First-principles data

With DFT-r2SCAN, we obtain for Mg₂Ru₁₂P₇ (P-6, no. 174) an electrons per atom (filled shells, Ru 4d) of 7.3, a band centre from the Fermi level (filled shells, Ru 4d) of -2.90 eV, an electrons per atom (filled shells, P 3p) of 3.4 and a band centre from the Fermi level (filled shells, P 3p) of -5.56 eV.

Calculations on Sr2MgIrO6 (Fm-3m) with DFT-r2SCAN yield an electrons per atom (filled shells, Ir 5d) of 6.0, a band centre from the valence band top (filled shells, Ir 5d) of -5.49 eV, an electrons per atom (filled shells, O 2p) of 5.1 and a band centre from the valence band top (filled shells, O 2p) of -3.07 eV.